Simulation summary

formula & symmetry & case & theory & conduction band minimum below the vacuum level [eV] & lab value \\
\hline
Li3LaAs2 & - & (10-10) film, about 11 Å thick & LDA & 3.85 & - \\
SrGeF6 & R-3m & (11-20) surface, 3.6 Å film & r2SCAN & 2.48 & - \\
CsVSe2 & C2/c & (001) surface, 5.3 Å film & PBEsol & 3.52 & - \\
SrHOI & Pnma & (010) surface, 10.5 Å film & r2SCAN+rVV10 & 1.51 & - \\
anatase titanium dioxide & I41/amd & (110) face, 4.0 Å film & r2SCAN & 4.04 & TiO2 (anatase, I41/amd): electron affinity 4.1 eV (conduction band minimum relative to vacuum) \\
tetragonal GaNbO4 (gallium niobate) & I41md & (110) face, 9.3 Å film & PBEsol & 5.37 & - \\
monoclinic Bi4S5Se & C2/m & (010) face, 8.1 Å film & MS1 & 4.52 & - \\
monoclinic Ca2MoO5 & C2 & (100) face, 4.3 Å film & MGGAC & 1.72 & - \\
orthorhombic MgPb2SSe2 & Imm2 & (100) face, 6.1 Å film & r2SCAN & 4.13 & - \\
InSnBr3 & R-3 & (11-20) surface, 7.8 Å film & HSE06 & 3.23 & - \\
monoclinic PbMn2Br6 & C2/m & 2D sheet, 1 layer & TASK & 2.73 & - \\
triclinic RbSnCl2I & P-1 & (110) face, 9.2 Å film & r2SCAN & 2.77 & - \\
Sc2CF2 & - & 2D sheet & GAM & 3.89 & - \\
monoclinic SrAg2Te2 & C2/c & (001) face, 10.1 Å film & r2SCAN+D3(BJ)-ATM & 3.00 & - \\
CaSiN2 & I-42d & (110) surface, 3.7 Å film & HSEsol & 1.64 & - \\
trigonal CsCaSbCl6 & P312 & (11-20) face, 10.5 Å film & PBEsol & 3.63 & - \\